AlGaAs (Al fraction 0.625)/AlGaAs (Al fraction 0.9375) grown on GaAs(001); HSE06 with spin–orbit coupling; conduction-band offset (second layer minus the first layer): -0.172 eV; valence-band offset (first layer minus the second layer): 0.185 eV; calculated band gap Eg of the first layer: 1.955 eV; calculated band gap Eg of the second layer: 1.968 eV
Zr2N2S(0001)/Zn2SnO4(101) [spinel (111)] heterojunction; r2SCAN+rVV10 with HSE06 band edges; valence-band offset (film minus the substrate): 1.97 eV; conduction-band offset (film minus the substrate): 0.59 eV
BeO(10-10) deposited on tetragonal GeO2(101); r2SCAN+rVV10; ideal work of separation: 1.92 J/m2; shortest interatomic distance across the interface: 1.59 Å; interfacial dipole: -0.51 eV
CuGaTe2(110) deposited on InGaAs2(112) [zincblende (110)], coincidence cell 2; r2SCAN+rVV10; work of separation W_sep: 1.20 J/m2; shortest interatomic distance across the interface: 2.34 Å; interfacial dipole: 0.02 eV
CuGaTe2(103)/AgInSe2(103) heterojunction, coincidence cell 2; r2SCAN+rVV10 (remark: not checked against measurements); valence-band offset (film minus the substrate): 0.77 eV; conduction-band offset (film minus the substrate): 1.04 eV
BaSi6 contact on AlGaN2(10-10); r2SCAN with HSE06 band edges (remark: this method failed its lab check); n-type Schottky barrier height: 1.00 eV; p-type Schottky barrier height: 3.18 eV
Pt3Be on amorphous HfO2; DFT-r2SCAN (remark: a learned potential made the glass); work function Φ of the detached electrode: 4.905 eV; unrelaxed interfacial separation energy per unit area: 1.995 J/m2
substitutional P on the Ge site at the GaAs/Ge(110) interface, 1.46×10¹⁴ atoms/cm²; DFT-r2SCAN; segregation energy from bulk Ge: -0.13 eV
Rb2ZnCl4(001) deposited on SiGe(110); r2SCAN+rVV10; ideal work of separation: 0.33 J/m2; shortest interatomic distance across the interface: 2.32 Å; interfacial dipole: -1.35 eV
LaSi contact on SiGe(001); DFT-r2SCAN; interface energy per unit area: 0.52 J/m2
P213 CoSi(110) on Pnma LaYO3(001); r2SCAN+rVV10; shortest interatomic distance across the interface: 1.73 Å; interfacial dipole: 2.58 eV
monolayer WS2 stacked on monolayer ZrNI; r2SCAN+rVV10 with HSE06 band edges (remark: this method failed a lab check: barrier for holes); valence-band offset (bottom layer minus the top layer): 0.464 eV